Calculated properties

| Formula | Space group | Method | Formation energy per atom [eV per atom] |
|---|---|---|---|
| ScCoGa | Pnma | r²SCAN | -0.48 |